Computed values

- Mn3Ni24Ge5 (R-3m): DFT (r2SCAN) E$_{form}$ -0.2 eV atom⁻¹
- monoclinic Cu$_2$ZnMn(AsO$_4$)$_2$ (P2$_1$/m): r²SCAN+U E$_{form}$ -1.4 eV atom⁻¹